Compound & Space group & Theory & Electron effective mass [m_0] \\
\hline
CdNaF3 & R3c, no. 161 & DFT-r2SCAN & 0.52 \\
NiV3P4O16 & Pm, no. 6 & r2SCAN+U & 5.50 \\
BaNaBO3 & C2/m, no. 12 & DFT-r2SCAN & 0.58 \\
C16H11BrN2O3 & P-1 & r2SCAN+rVV10 & 18.00 \\
Sn2RbBr5 & I4/mcm, no. 140 & r2SCAN+rVV10 & 0.43 \\
PuTh2Sr3As6 & C2/m, no. 12 & r2SCAN+rVV10 & 8.80 \\
Sr2P7Cl & C2/c, no. 15 & r2SCAN+rVV10 & 5.40 \\
Tl3K5O & Cmcm, no. 63 & DFT-r2SCAN & 0.57 \\